First-principles data

r2SCAN run on In2Al2NP3 (No. 38) finished: maximum first-shell bond length around aluminum = 1.943 Å